Computed values

At the HSE12s level, La4BiP2Te in P2/m shows a density of states within about 0.4 eV of the Fermi level of 0.284 states/eV per atom.
According to HISS, orthorhombic tantalum boride Ta3B4 in Immm, No. 71 has a density of states within about 0.4 eV of the Fermi level of 0.220 states/eV per atom.
According to r²SCAN, tetragonal Y-Mn-Pt compound YMnPt6 in P4/mmm, No. 123 has a density of states within about 0.4 eV of the Fermi level of 0.694 states/eV per atom, a spin polarisation near the Fermi level of 6.26 % and a largest spin moment on one atom of 4.214 μB.
At the optB86b-vdW level, Ti4NiAgAl6 in Imm2 shows a density of states within about 0.4 eV of the Fermi level of 0.705 states/eV per atom.
According to r²SCAN, an Ag_Ni center (site 2 of 2) in tetragonal Co-Ni compound Co3Ni4 in I4/mmm, No. 139 (12.5% Ag) has a density of states within about 0.4 eV of the Fermi level of 0.935 states/eV per atom, a spin polarisation near the Fermi level of -71.30 %, a net spin moment of the cell of 15.99 μB and a largest spin moment on one atom of 2.009 μB.
At the mBEEF level, Cd substituting for Pd (12-fold site) in HfPd5Al in P4/mmm (1 in 20) shows a density of states within about 0.4 eV of the Fermi level of 0.137 states/eV per atom.
According to HSE, an Au_Cu center in trigonal Mg-Sc-Cu-Ga compound MgScCu2Ga2 in P-3m1, No. 164 (1 in 12) has a density of states within about 0.4 eV of the Fermi level of 0.335 states/eV per atom.
According to r²SCAN+rVV10, orthorhombic Sr-Ni-Al compound SrNiAl2 in Cmcm, No. 63 has a density of states within about 0.4 eV of the Fermi level of 0.477 states/eV per atom.